- Na2CrO4 (Fd-3m), element: Na, temperature: 800, vacancies: 2: PET-MAD, by classical dynamics log10 Na self-diffusivity (or upper limit) in MD simulations with a universal machine-learned force field at T = 800 K and 2% Na-site vacancy concentration -6.23 cm²/s, base-10 logarithm of the sodium ion conductivity (or its upper limit) at 800 K with 2% vacancies on the sodium sublattice from molecular dynamics using a universal machine-learning potential -1.42 S/cm, Na diffusion activation energy Ea (2% of Na sites vacant, MD with a universal MLIP) 0.49 eV